Simulation summary

Cd4SSe3 [Pmm2] by HSE06 -> electron band mass 0.12 m_0
bcc Co by PBEsol -> net magnetic moment μ 1.73 μB/atom; vs experiment: saturation moment per atom 1.41 μB (bcc)
Ni₇Mn [Cmmm, No. 65] by PBEsol -> density of states within about 0.2 eV of the Fermi energy 1.397 states/eV per atom, spin polarization near the Fermi level -45.35 %, largest local spin magnetic moment μ_spin 3.088 μB, E_MCA (positive: easy axis, negative: easy plane) -0.012 meV/atom, K_u -0.183 MJ/m³, atomic orbital magnetic moment (most magnetic element) 0.011 μB
Ag₂Y₃La [P4/mmm, No. 123], +3.6% uniaxial strain along [110], other dimensions held by HSE06 -> density of states within about 0.2 eV of the Fermi energy 0.945 states/eV per atom, strain energy 8.798 meV/atom, uniaxial stress σ (positive in tension) 2.708 GPa